Calculated properties

- indium zinc oxide (amorphous, 1 In per 2 Zn), O atom (bonded to 1 In and 3 Zn; 3.24 Å from the defect) at interstitial H (charge -1; as H on metal; nearest metals Zn at 1.8 Å, In at 2.0 Å, Zn at 2.8 Å, Zn at 3.0 Å and In at 3.0 Å): DFT (r2SCAN) (remark: such values missed their lab check; a learned potential made the glass; usually not the lowest form at this charge) nuclear quadrupole coupling constant C_Q of ¹⁷O -1.77 MHz, electric-field-gradient (EFG) asymmetry η 0.29
- near-interface H interstitial in Si3N4/Si(111), 0.9 Å into the amorphous Si3N4 from interface 1, bonded to 1 N at charge +1, bonded to 1 N at charge -1, Fermi level at the VBM of Si, against H2 molecules: HISS (remark: one site in one model; not checked against measurements) defect formation energy in charge state +1 -1.48 eV
- the aqueous cleavage of the Si-O bond of Si(OH)F2-OSiH3 (a cluster model of SiO2) by F⁻, 4 further explicit waters, etchant at 1 mol/L, associative path: PBE0-D3(BJ)/SMD//B3LYP-D4 (remark: this method missed its lab check) free energy of the pre-reaction complex with respect to the isolated reactants at 25 °C 6.9 kJ/mol, G_rel of the 1st intermediate (adduct, T = 25 °C, referenced to separated reactants) -14.5 kJ/mol, Gibbs energy at 25 °C of the second transition state, where the silicon–oxygen bond forms, referenced to infinitely separated reactants 18.5 kJ/mol, ΔG(separated reactants → adduct Int2) at 25 °C 19.1 kJ/mol, Gibbs free energy of TS3 (2 H transfers) relative to the separated reactants at 25 °C 44.7 kJ/mol, G(INT3, adduct) − G(separated reactants) at 25 °C 46.8 kJ/mol
- the gas-phase dissociative electron attachment e⁻ + AcOtBu → (CH3)3COC(O)CH2⁻ + H, parent molecule: tert-butyl acetate: CCSD(T)//ωB97X-D3(BJ) (remark: not checked against measurements) thermochemical threshold at 0 K 2.50 eV